DFT results

## reconstructed α-cristobalite SiO2(101) with NH2, after adsorbing 3.7 HF per nm², 1.63 nm² cell
r2SCAN+rVV10 results
remark: from a provisional projection; the surface is metastable, as it has a lower form
mean F-Si ICOHP (added F bonded to 1 Si): -8.43 eV
mean F-Si bond order ICOBI (added F bonded to 1 Si): 0.61